First-principles data

formula & symmetry & system & functional & remark & result & lab value \\
\hline
ordered In$_{0.75}$Ga$_{0.25}$S & - & ultrathin sheet, +0.5% equibiaxial in-plane strain & r2SCAN & doubtful & E$_{vac}$ − E$_{CBM}$ 4.34 eV & - \\
orthorhombic ordered Ta$_{0.5}$Nb$_{0.5}$O$_{2}$ & No. 65 & external pressure of 3 GPa & SevenNet-0 (machine-learned potential) & - & mean atomic volume 12.0 Å^3/atom & - \\
trigonal Nb$_{3}$O$_{9}$Pb$_{2}$Sn & No. 164 & - & MACE-MPA-0 (machine-learned potential) & - & mean atomic volume 13.9 Å^3/atom & - \\
cubic PbSb & No. 225 & - & PBE & doubtful: the k-mesh, or the interpolation on it, may be too coarse & N(E) within ~0.2 eV of E$_{F}$ 0.733 states/eV per atom; Fermi velocity averaged over the Fermi surface 11.28 10⁵ m/s & - \\
fcc Ti & - & - & PBE & - & B$_{0}$ 107 GPa & Ti (phase not stated): bulk modulus 109.5 GPa (80 K) \\
monoclinic Ag$_{2}$CuNi$_{3}$Sn$_{2}$ & No. 6 & - & MACE-MPA-0 (machine-learned potential) & - & modulus of rigidity (Hill average) 31.11 GPa; VRH Young's modulus 85.18 GPa; Poisson's ratio ν$_{H}$ in the Hill approximation 0.369; polycrystalline longitudinal elastic wave velocity v$_{l}$ 3.975 km s⁻¹; transverse sound velocity v$_{t}$ of the polycrystalline aggregate 1.811 km s⁻¹; Debye characteristic temperature from elastic data 245.6 K & - \\
rocksalt CHf & No. 225 & (001)-plane biaxial strain: -1% & PBE+SOC & - & N(E) within ~0.2 eV of E$_{F}$ 0.132 states/eV per atom & - \\
cubic NV & No. 225 & lattice fixed to that of NbN & PBEsol & - & net magnetic moment μ 0.34 μB/atom & - \\